First-principles data

Compound, Space group, System, Functional, Remark, Result
CaLa2Mn6Rh7O24, R-3, -, DFT-HSE06, -, energy of formation -1.72 eV per atom
orthorhombic Sc₂TeSe₂, Immm, -, HSE06+D3, -, calculated least direct gap 1.96 eV; calculated band gap with spin-orbit coupling 0.89 eV; density 4.95 g/cm³; energy above competing phases 50 meV/atom
monoclinic ScAl₇N₈(023) surface, Cm, -, DFT-r2SCAN, -, surface energy 2.19 J/m²
Na2MgBr2Cl2, Cmmm, -, DFT-HSE06, -, calculated band gap 5.93 eV
orthorhombic Sc₅SbSe₄(105) surface, Immm, -, r2SCAN+rVV10, -, surface energy 0.62 J/m²
ScTaN2, P63/mmc, (11-20) surface, DFT-r2SCAN, "on (11−20), next to Sc and Ta", energy of H2O's fragments side by side in r2SCAN -4.11 eV
triclinic Li₂MgFeSi₅O₁₃, P1̄, -, DFT-r2SCAN, -, shear modulus 48 GPa; Young's modulus 120 GPa
BiVO4, Pbcn, (010) surface, the study of adsorption in HSE06+D4 (starting from r2SCAN's structures), -, adsorption energy of CO by HSE06+D4 -0.27 eV
tetragonal Ti₈CO₄, P4̄m2, neutral O-site vacancy (VO), DFT-r2SCAN, -, change of the net moment by a vacancy 0.00 μB
trigonal Li₅Bi, P3̄m1, -, DFT-r2SCAN, -, energy of formation -0.40 eV per atom
tetragonal ErSF, P4/nmm, -, a fit to the RPA's screening (on r2SCAN's bands), -, inverse range of the screening 1.39 Å⁻¹
BiCoO(AsO4), P-1, -, "a learned potential, on slabs that it relaxed and DFT didn't", -, "mean surface energy of the equilibrium shape, from slabs that a learned potential relaxed and DFT didn't 0.75 J/m²; share of the equilibrium shape on its main form of face, from slabs that a learned potential relaxed and DFT didn't 23 %; flatness of the equilibrium shape, from slabs that a learned potential relaxed and DFT didn't 1.367; elongation of the equilibrium shape, from slabs that a learned potential relaxed and DFT didn't 1.02; sphericity of the equilibrium shape, from slabs that a learned potential relaxed and DFT didn't 0.91"
hexagonal Ba₅Ga₅Sn, P6̄m2, -, DFT-r2SCAN, -, net moment 0.00 μB per atom
orthorhombic MoNiB₂(102) surface, Pnma, NSP calculation, DFT-r2SCAN, -, surface energy 2.95 J/m²
rhombohedral Ba₂₄Bi₁₅PaO₆₄, R3m, -, DFT-HSE06, -, calculated band gap 1.95 eV
triclinic Ni₇Pt₄(112) surface, P1̄, -, DFT-r2SCAN, -, surface energy 1.79 J/m²
C11b tungsten disilicide(001) surface, -, -, the study of adsorption in HSE06 (starting from r2SCAN's structures), -, adsorption energy of O by HSE06 -0.287 eV
tetragonal CuCd₂InS₄, I4̄2m, -, r2SCAN+rVV10, -, energy of formation -0.70 eV per atom
monoclinic Cu₂CdSiTe₃S(001) surface, Cm, -, r2SCAN+rVV10, may be polar, surface energy 0.80 J/m²
Ag4BiIn3(SeO4)8, C2/m, -, r2SCANh, -, calculated band gap with spin-orbit coupling 2.76 eV; density 4.93 g/cm³; energy above competing phases 9 meV/atom
ZrRuAs, P-62m, -, DFT-r2SCAN, -, bulk modulus 201 GPa
tetragonal Ba₃Sc₂O₆, I4/mmm, -, DFT-r2SCAN, -, net moment 0.00 μB per atom
Ra3Y(BO3)3, R-3, -, DFT-r2SCAN, -, bulk modulus 75 GPa
Zn15PtO16, Cm, -, DFT-r2SCAN, -, density 6.17 g/cm³; cohesive energy 3.75 eV/atom
orthorhombic Rb₂MoSe₄, Pnma, -, r2SCAN+rVV10, -, bulk modulus 18 GPa
orthorhombic Mg₂VN₃, Cmc2₁, -, DFT-HSE06, -, calculated least direct gap 3.42 eV
FeCuAl, P4/nmm, (001) surface, DFT-r2SCAN, -, surface energy 1.83 J/m²
celsian (barium aluminosilicate), -, Ag interstitial (Agᵢ), DFT-r2SCAN, -, binding energy of one added Ag atom -3.44 eV; volume that one added Ag atom takes up 15.4 Å³; change of the cell's net moment with one Ag atom added 1 μB
YAl, Pm-3m, -, DFT-PBEsol, -, net moment 0.00 μB per atom
orthorhombic LiSi₂N₃(110) surface, Cmc2₁, -, DFT-r2SCAN, -, surface energy 1.86 J/m²
tetragonal La₄Ge₂Bi, I4̄2d, H interstitial (Hᵢ), r2SCAN+rVV10, -, binding energy of one added H atom 0.90 eV; volume that one added H atom takes up 5.9 Å³
hexagonal ScGaO₃, P6₃cm, -, DFT-r2SCAN, -, electronic permittivity by r2SCAN 4.16